GGA-PBE run on In8PtCe2 (P4/mmm) finished: max. atomic moment = 0.76 μ_B, spontaneous magnetization = 0.00 T, absolute value of the spin polarization at E_F = 0.0 %, lowest energy among non-FM spin configurations, referenced to FM = -2 meV per magnetic atom